{"compound": "Y2IrAu", "space_group": "P4/mmm", "method": "r²SCAN", "CIE L*": 69, "a* coordinate in CIELAB color space": 2, "CIE b*": 6, "C*": 7}
{"compound": "Rb2IrH7", "space_group": "C2/c", "method": "HSE", "computed direct gap Eg^dir [eV]": 5.31, "computed band-gap energy (incl. SOC) [eV]": 5.10, "computed minimum vertical band gap in the presence of SOC [eV]": 5.12}
{"compound": "TiNb2Ir", "space_group": "P42/mmc", "method": "r²SCAN", "mean atomic volume [Å³ per atom]": 17}
{"compound": "Ba2InTiTe5", "space_group": "Cmc21", "method": "r2SCAN+rVV10", "electron density-of-states effective mass [m_0]": 7.3, "electron effective density of states (Nc) at 300 K [cm^-3]": 5e+20, "energy difference from the first conduction band to the next with the same spin [eV]": 0.00, "mh [m_0]": 3.7, "mh* (DOS) [m_0]": 8.0, "300 K effective density of valence-band states NV [cm^-3]": 5.7e+20}
{"compound": "SrCaCu", "space_group": "Cmcm", "method": "r²SCAN", "rigidity modulus [GPa]": 11.8, "Young's modulus E [GPa]": 30.0, "Poisson's ratio (μ)": 0.27, "volumetric mass density [g/cm³]": 3.12, "K [GPa]": 21.6, "universal elastic anisotropy (AU)": 0.76}
{"compound": "CaY2F8", "space_group": "Cm", "method": "r²SCAN", "conduction-band effective mass at 24° from [101] [m_0]": 0.98, "conduction-band effective mass at 3° from [10−1] [m_0]": 1.1, "electron effective mass along b [m_0]": 1.4}
{"compound": "Zr2Pd9Au", "space_group": "P4/mmm", "method": "r²SCAN", "enthalpy of formation [eV/atom]": -0.6}
{"compound": "CsPuF5", "space_group": "C2/c", "method": "r²SCAN", "electron effective mass [m_0]": 19.00}